Computed values

Within r2SCAN+rVV10, Ru2 adsorbed on CH3-terminated α-cristobalite SiO2(101) (4.9 Si-CH3/nm²) (most favorable stacked or standing-up configuration) (remark: may include a change of the surface itself) is found to have a shortest Ru-Ru distance within the cluster of 2.13 Å, a shortest distance to a surface O atom of 2.36 Å, a net Bader charge on the cluster of 0.06 e, a net Hirshfeld spin moment on the cluster of 3.9 μB and an adhesion energy against the free cluster frozen in this shape (positive if bound) of 0.79 eV.
a supported Ru_3 cluster on bare TiN(100) (most favorable lying-down configuration) was studied in r2SCAN+rVV10, where its shortest Ru-Ru distance within the cluster equals 2.53 Å, its shortest distance to a surface N atom equals 1.89 Å, its net Bader charge on the cluster equals -1.02 e, its net Hirshfeld spin moment on the cluster equals 0.0 μB and its adhesion energy against the free cluster frozen in this shape (positive if bound) equals 9.13 eV.